Density: theory against experiment

EuGe2 (P-3m1): calculated: PBEsol 7.364 g/cm³; r2SCAN 6.91 g/cm³; PBE 6.86 g/cm³ | experiment: 6.67 g/cm³ (hexagonal, EuGe2 type, pycnometry)
TlSn2I5 (I4/mcm): calculated: HSE06+D3 6.45 g/cm³; r²SCAN+rVV10 6.06 g/cm³ | experiment: 6.05 g/cm³ (single crystal)
Li2ZnSb (F-43m): calculated: r2SCAN 4.45 g/cm³; r²SCAN+rVV10 4.51 g/cm³ | experiment: 4.93 g/cm³ (CuHg2Ti type, Zn/Li disordered on two sites, X-ray diffraction)
Ba3AlSb3 (Cmce): calculated: r2SCAN 4.87 g/cm³; r²SCAN+rVV10 4.96 g/cm³ | experiment: 4.998 g/cm³ (orthorhombic, calculated from the unit cell, X-ray diffraction)
sudburyite (PdSb): calculated: LDA 9.581 g/cm³; PBEsol 9.4 g/cm³; r²SCAN+rVV10 9.31 g/cm³; r2SCAN 9.19 g/cm³; PBE 8.969 g/cm³ | experiment: 9.37 g/cm³ (sudburyite); 9.41 g/cm³ (sudburyite, X-ray density)
tellurite (TeO2): calculated: HSE06 5.32 g/cm³; r2SCAN 5.55 g/cm³; r²SCAN+rVV10 5.8 g/cm³; r²SCAN+D4 5.73 g/cm³; HSE06+D3 5.89 g/cm³ | experiment: 5.749 g/cm³ (tellurite, from unit cell); 5.91 g/cm³ (tellurite)
CaZn2As2 (P-3m1): calculated: PBE 4.972 g/cm³; HSE06 5.04 g/cm³; r2SCAN 5.12 g/cm³; PBEsol 5.227 g/cm³; rev-vdW-DF2 5.11 g/cm³ | experiment: 5.06 g/cm³ (CaAl2Si2 type, X-ray density, X-ray diffraction)
Na2S2O8 (P-1): calculated: HSE06 2.496 g/cm³; r2SCAN 2.58 g/cm³ | experiment: 2.4 g/cm³ (298 K)